Crystal; Space group; Case; Method; Remark; ΔE_sub [eV]
copper gallium ditelluride; R3m, #160; Mg-for-Cu substitution, 1 in 7; PET-OMat-S (machine-learned potential); -; -0.96
ScAl3C3; P6_3/mmc, #194; Sn-for-Al substitution (4-fold site), 1 in 18; PBEsol; -; 2.37
ordered Ba0.5Ca0.5TiO3; Pmm2, #25; Sr-for-Ca substitution, 1 in 4; rev-vdW-DF2; doubtful: it includes the strain energy of another functional's geometry; -0.35
ordered InP0.75As0.25; Pm, #6; N-for-P substitution (site 3 of 3), 1 in 12; PBE+D3; doubtful: it includes the strain energy of another functional's geometry; 1.00
CuAl4; I4/mmm, #139; Fe-for-Cu substitution, 1 in 5; MACE-MPA-0 (machine-learned potential); -; -0.49
TaNb5As3P3; C2, #5; S-for-P substitution (next to 6 Nb), 1 in 9; PET-OMat-S (machine-learned potential); -; -0.06
manganous sulfide; Fm-3m, #225; Cd-for-Mn substitution, 1 in 16; SevenNet-l3i5 (machine-learned potential); not the ground state; 0.51
rock-salt TiN; Fm-3m; As substituting for N, 1 in 16; PBE; doubtful: it includes the strain energy of another functional's geometry; 5.62
MgSc2Ga2; P4/mbm, #127; Pb-for-Mg substitution, 1 in 6; r²SCAN; doubtful: it includes the strain energy of another functional's geometry; 0.00
ordered In0.6Ga0.4As0.4Sb0.6; Cm, #8; Se-for-As substitution (next to 3 Ga and 1 In), 1 in 6; PBEsol; doubtful; -0.21
indium gallium zinc oxide; R3m, #160; F-for-O substitution (next to 1 Ga and 3 Zn), 1 in 16; SevenNet-l3i5 (machine-learned potential); -; -0.40
ordered CdS0.2Te0.8; Cm, #8; Al-for-Cd substitution (site 4 of 5), 1 in 15; PBE; doubtful; 0.65
InAl2Sb3; P1, #1; Ge-for-Al substitution (site 4 of 4), 1 in 8; PBE; -; 0.92
HgMgSe2; P63mc; Sb substituting for Se (next to 1 Hg and 3 Mg), 1 in 16; PBEsol+D3; doubtful: it includes the strain energy of another functional's geometry; 2.94
WMoO6; P4mm; Nb substituting for Mo, 1 in 4; WC; doubtful: it includes the strain energy of another functional's geometry; -0.88
Zr2NbC2N; P-3m1, #164; Mo-for-Nb substitution, 1 in 4; PBEsol; -; 1.26
Ga2Al2As3Bi; Pm, #6; P-for-As substitution (site 2 of 3), 1 in 12; PBEsol+D3; doubtful: it includes the strain energy of another functional's geometry; -0.09
ordered W0.5Mo0.5STe; Cm, #8; Al-for-Mo substitution, 1 in 6; r²SCAN+D3(BJ); -; 2.72
ordered Ge0.4Si0.6; Cm, #8; P-for-Si substitution (site 4 of 6), 1 in 18; PBE; -; 0.42
cadmium monosulfide; R3m, #160; Au-for-Cd substitution, under -0.75% of biaxial strain in the (111) plane, 1 in 16; PBEsol; -; 2.34
ordered Cd0.2Hg0.8Te; F222, #22; Ag-for-Hg substitution (site 1 of 2), 1 in 12; PBEsol; -; 0.56
ordered MgGe0.5Si0.5N2; Pc, #7; C-for-N substitution (site 2 of 4), 1 in 16; PBE; -; 3.49
PtNiSi2; Pmn21; Co substituting for Ni, 1 in 8; r²SCAN; doubtful: it includes the strain energy of another functional's geometry; -0.06
ordered Zr0.2Ti0.8N; I4/m, #87; Mo-for-Ti substitution, 1 in 16; PET-OMat-S (machine-learned potential); -; 2.82
WSTe; P-3m1; I substituting for Te, under -2.25% of biaxial strain in the (0001) plane (on the ordered crystal's own axes), 1 in 8; PET-OMat-S+D3(BJ) (machine-learned potential); -; 0.72
ordered Hf0.25Zr0.75; P6_3/mmc, #194; Ta-for-Hf substitution, 1 in 6; PET-OMat-S (machine-learned potential); -; 0.65
RuCuAl4; I422, #97; Ga-for-Al substitution, 1 in 16; PET-OMat-S (machine-learned potential); -; 0.21
GaAlO3; R32, #155; Pb-for-Al substitution, 1 in 8; PBE+D3(BJ); doubtful: it includes the strain energy of another functional's geometry; 7.39
WMoN2; P63/mmc; Zr substituting for W, 1 in 8; PET-OMat-S (machine-learned potential); -; -2.59
Si8C5Ge3; P-4; As substituting for C (site 4 of 4), 1 in 10; PBEsol; doubtful; -0.76
In2GaPAs2; P3m1, #156; Si-for-In substitution (next to 3 As and 1 P), 1 in 8; PET-OMat-S (machine-learned potential); -; 0.41
Ga2AlP2As; P3m1, #156; Si-for-As substitution, 1 in 4; MACE-MPA-0+D3(BJ) (machine-learned potential); -; 1.19